First-principles data

Crystal, Symmetry, System, Theory, Remark, Surface energy σ [J/m²]
Pd5B, P21/c, (100) surface, RPBE, -, 1.27
(11-20)-oriented ScSbS3 surface, #160, -, r²SCAN+rVV10, -, 0.74
(111)-oriented Zr5Hg3 surface, #140, -, r2SCAN meta-GGA, -, 1.55
(112)-oriented Bi14MoO24 surface, #1, -, r2SCAN meta-GGA, -, 0.25
MgGa2SnN4, Pmn21, (010) surface, r²SCAN+rVV10, -, 1.94
(213)-oriented Sc4Ir3Zn surface, #139, -, r2SCAN meta-GGA, -, 1.83
(130)-oriented KTmBr4 surface, #15, -, r²SCAN+rVV10, perhaps lowered by a distortion, 0.14
(101)-oriented CNSOF5 surface, #2, -, r²SCAN+rVV10, -, 0.12